Compound, Symmetry, Method, Result
PbMn3(BO3)4, No. 155, r2SCAN+U, Pb 6s electron count per atom (filled states) 1.9; mean energy of the filled lead 6s states measured from the Fermi level -5.73 eV; Pb 6p electron count per atom (filled states) 0.8; mean energy of the filled lead 6p states measured from the Fermi level -4.83 eV; Mn 3d electron count per atom (filled states) 4.8; mean energy of the filled manganese 3d states measured from the Fermi level -4.60 eV
MnIn2Br6Cl2, C2/m, r2SCAN+U+rVV10, average Bader volume of Mn 12.1 Å^3; average Bader volume of In 18.5 Å^3; average Bader volume of Br 38.5 Å^3; average Bader volume of Cl 32.2 Å^3
strontium lanthanum silver germanide SrLaAg2Ge2, No. 164, DFT (r2SCAN), minimum Ag–Ge interatomic distance 2.60 Å; minimum La–Ge interatomic distance 3.27 Å; minimum Sr–Ag interatomic distance 3.37 Å
NiGeIrO6, No. 163, r2SCAN+U, mean atomic volume 10.3 Å3/atom
Ba6PdPt, P-31c, DFT (r2SCAN), logarithmic volume derivative of the magnetic moment -0.50; B 13.9 GPa
lanthanum palladium indium germanide La2Pd3InGe4, No. 115, DFT (r2SCAN), La 5d partial density of states at the Fermi level per eV per La atom 0.41; La 4f partial density of states at the Fermi level per eV per La atom 0.092; Pd 4d partial density of states at the Fermi level per eV per Pd atom 0.21; In 5s partial density of states at the Fermi level per eV per In atom 0.020; In 5p partial density of states at the Fermi level per eV per In atom 0.12; Ge 4s partial density of states at the Fermi level per eV per Ge atom 0.050
praseodymium copper bromide Pr4CuBr5, No. 12, r2SCAN+rVV10, ⟨q_Bader⟩(Pr) 1.50 e; ⟨q_Bader⟩(Cu) -2.05 e; ⟨q_Bader⟩(Br) -0.79 e
sodium gold phosphide NaAuP, No. 12, DFT (r2SCAN), CIELAB lightness L* 67; a* value 1; CIELAB yellow-blue coordinate b* 1; CIELAB chroma 1